Computed values

At the r²SCAN level, tetragonal Ga₂AuPdSr in P4/nmm, No. 129 shows a formation energy of -0.68 eV per atom.